Compound & Symmetry & Theory & Result \\
\hline
FeCoSn & P3m1 & PET-OMat-S (machine-learned potential) & shear modulus (VRH average) 53.26 GPa; modulus of elasticity (Hill average) 141.7 GPa; C11 231.0 GPa; C12 101.5 GPa; C13 94.85 GPa; C33 212.8 GPa \\
WO2F2 & Cmcm, No. 63 & HSE06 & calculated lowest direct bandgap 5.243 eV \\